Computed values

At the r2SCAN+rVV10 level, the reaction Zn(C2H5)2(g) → ZnC2H5* + C2H5* (dissociative adsorption; ZnC2H5 goes to the N atom and C2H5 to the In atom) at two bonded surface atoms (bare In and bare N) on adsorbate-free InN(10-10) (1.61 nm² simulation cell) shows a zero-point correction to the adsorption energy before reaction of -0.04 eV and a zero-point correction to the reaction energy (from the separated reactants to the product) of 0.03 eV.
At the r2SCAN+rVV10 level, the ligand transfer F* + HfCl4 → Cl* + HfFCl3, which hands Cl to a top Zn atom (originally bonded to 4 F and 1 O) on fluorinated wurtzite ZnO(10-10), with 11.9 F per nm² (1.34 nm² cell) (remark: the surface is metastable, as it has a lower form) shows a zero-point correction to the adsorption energy before reaction of 0.03 eV and a zero-point correction to the reaction energy (from the separated reactants to the separated products) of 0.00 eV.
According to r2SCAN+rVV10, the reaction CCTBA → CO* + C11H10Co2O5* (dissociative adsorption) on bare Co(0001) (0.84 nm² cell) has a zero-point correction to the adsorption energy before reaction of -0.11 eV and a zero-point correction to the reaction energy (from the separated reactants to the product) of -0.12 eV.
At the r2SCAN+rVV10 level, the etch step COF2(g) → COF (on 1 Al and 1 O) + F (on 1 Al) (COF2 breaking its C-F bond) on bare (1-102) surface of α-Al2O3 (lateral cell size: 1.22 nm²) shows a zero-point correction to the adsorption energy before reaction of 0.02 eV and a zero-point correction to the reaction energy (from the separated reactants to the product) of 0.04 eV.
At the r2SCAN+rVV10 level, the reaction N2H4 → NHNH2* + H* (dissociative adsorption) on bare α-quartz SiO2(0001), closed by siloxane bridges (1.44 nm² cell) shows a zero-point correction to the adsorption energy before reaction of 0.10 eV.
According to r2SCAN+rVV10, the etch step Cl(g) → Cl (on its neighbour Si), with the surface's Ge-Si parted (the first reaction of Cl• near the Ge-Si dimer bond of (*Si)2(*SiCl)GeCl) on Si0.5Ge0.5(100)-(2×1), with one Cl on each dimer atom (near the site: one Si atom starts bonded to Cl at 2.04, Ge at 2.38, Ge at 2.39, Ge at 2.46 Å, 1.22 nm² cell) (remark: one random arrangement of the alloy; without the halogen atom's spin-orbit coupling) has a zero-point correction to the adsorption energy before reaction of 0.01 eV.
According to r2SCAN+rVV10, the reaction SnCl4(g) → SnCl3* + Cl* (dissociative adsorption; SnCl3 goes to the Si rest atom and Cl to the Si adatom) at an adatom and the nearest rest atom (bare Si and bare Si) on clean Si(111)-2×2 with adatoms (1.54 nm² cell) has a zero-point correction to the adsorption energy before reaction of 0.02 eV and a zero-point correction to the reaction energy (from the separated reactants to the product) of 0.05 eV.
According to r2SCAN+rVV10, the etch step (*C)2(*CH)CH + Cl(g) → (*C)2(*CH)C• + HCl(g) (Cl• taking H) on dimerized diamond(100)-(2×1) surface with a full monolayer of H, one per dimer atom (in-plane supercell area: 1.01 nm2) (remark: the gas has taken charge in one state, which semilocal DFT tends to put too low; without the halogen atom's spin-orbit coupling) has a zero-point correction to the adsorption energy before reaction of -0.04 eV.
According to r2SCAN+rVV10, the reaction Ru(dmbd)(CO)3 → C9H9O3Ru* + H* (dissociative adsorption; dmbd = 2,3-dimethylbutadiene) on Pt(111) clean surface (1.07 nm² simulation cell) (remark: a bond of the adsorbed molecule has already changed; its electronic state is in doubt) has a zero-point correction to the adsorption energy before reaction of 0.00 eV.
According to r2SCAN+rVV10, the reaction Ru(EtCp)2 → C14H17Ru* + H* (dissociative adsorption) on Ir(111) clean surface (1.02 nm² simulation cell) has a zero-point correction to the adsorption energy before reaction of -0.01 eV.
At the r2SCAN+rVV10 level, the etch step (*N)2(*NH)SiF + CF4(g) → (*N)2SiF2 + *NH(CF3) (CF4 breaking the Si-N back bond (to *NH)) on β-phase Si3N4 (0001) surface functionalized with fluorine at 6.0 atoms/nm² and NH at 6.0 groups/nm² (lateral cell size: 1.50 nm²) shows a zero-point correction to the adsorption energy before reaction of 0.01 eV and a zero-point correction to the reaction energy (from the separated reactants to the product) of 0.05 eV.
At the r2SCAN+rVV10 level, the ligand transfer F* + HBr → Br* + HF, which hands Br to a top Al atom (originally bonded to 5 F) on five-coordinate site of α-AlF3(01-12) (in-plane supercell area: 1.92 nm2) shows a zero-point correction to the adsorption energy before reaction of 0.04 eV.
At the r2SCAN+rVV10 level, the reaction Ga(CH3)3(g) + NH2* → NH(Ga(CH3)2)* + CH4(g) (exchange with a surface group; the two bonds swap partners) at a surface Al atom on otherwise clean (10-10)-oriented AlN surface (neighbouring N site occupied by H, cell area 1.23 nm²) (remark: the reference surface relaxed to a lower form; the surface rearranged as it relaxed) shows a zero-point correction to the adsorption energy before reaction of 0.06 eV.
According to r2SCAN+rVV10, the ligand transfer F* + CH3COOH → CH3COO* + HF, which hands CH3COO to a top Li atom (originally bonded to 5 F) on (100) LiF (in-plane supercell area: 1.18 nm2) has a zero-point correction to the adsorption energy before reaction of 0.04 eV.